Formula, Case, Method, Remark, Quadrupole coupling C_Q of ⁶⁷Zn [MHz]
amorphous InGaZnO4 cooled from the melt at 3 K/ps, "Zn atom (bonded to 4 O; to 5 O without the defect; 2.49 Å from the defect) at an O vacancy (charge 0; the missing O was bonded to 1 In, 1 Ga and 2 Zn; nearest metals Ga at 1.5 Å, Zn at 1.5 Å, In at 2.2 Å, Zn at 2.5 Å and Zn at 3.6 Å)", LAK on r2SCAN geometries, such values missed their lab check; a learned potential made the glass, 19.2